Within LAK on r²SCAN geometries, an O atom (bonded to 2 In and 1 Ga; 3.85 Å from the defect) at an O vacancy holding one H (charge +1; as H on metal; the missing O was bonded to 2 Ga and 1 Zn; nearest metals Zn at 2.0 Å, Ga at 2.5 Å, Ga at 3.3 Å, In at 3.6 Å and In at 3.7 Å) in amorphous InGaZnO4 with a low mass density of 4.75 g cm⁻³ (remark: such values missed their lab check; a learned potential made the glass; includes a lasting rearrangement of the glass) is found to have an oxygen-17 quadrupolar coupling C_Q of 4.16 MHz.